Fe5Sc3O12 (Ia-3d) by r²SCAN+U (remark: the magnetic order is undecided) => magnetic moment 0.25 μB/atom